crystal & case & theory & remark & Si 3p character of the excess-electron orbital in the relaxed anion [%] & H 1s character of the excess-electron orbital in the relaxed anion [%] & Si 3s character of the excess-electron orbital in the relaxed anion [%] & C 2s character of the excess-electron orbital in the relaxed anion [%] & C 2p character of the excess-electron orbital in the relaxed anion [%] & portion of the geometry-optimised anion's extra-electron orbital falling outside the shells occupied in the free atoms [%] \\
\hline
gaseous SiH3(CF3) & name: (trifluoromethyl)silane & ωB97M-V//ωB97X-D3(BJ) & the ion is at best metastable & 47 & 17 & 12 & 7 & 6 & 7 \\